HSE06-D3(BJ)//r2SCAN+rVV10 gives the reaction RuCp2 → Ru(C5H5)* + C5H5* (RuCp2 = bis(cyclopentadienyl)ruthenium) on hydroxylated monoclinic HfO2(-111) slab with a terminal OH density of 2.3 nm⁻² and a bridging OH density of 2.3 nm⁻² (1.31 nm² periodic slab model) (remark: not checked against measurements) an annealed-surface reaction energy, separated reactants to adsorbed products of 0.63 eV. transition-state theory on optB88-vdW//r2SCAN+rVV10 predicts that dicarbonyl(methylcyclopentadienyl)(nitrosyl)molybdenum adsorbed on a full inhibitor layer of aniline (bound by aniline → C6H6N* + ½ H2; 4.5 per nm²), less one molecule per cell, on bare TiN(100) (1.78 nm² cell) (remark: not checked against measurements; its electronic state is in doubt; with estimated vibrations) has an activation energy for molecular desorption from the Arrhenius equation at 250 °C of 0.83 eV, a log10(k_des/s⁻¹) for molecular desorption at 150 °C of 8.0, a log10(k_des/s⁻¹) for molecular desorption at 250 °C of 9.9 and a log10(k_des/s⁻¹) for molecular desorption at 350 °C of 11.2.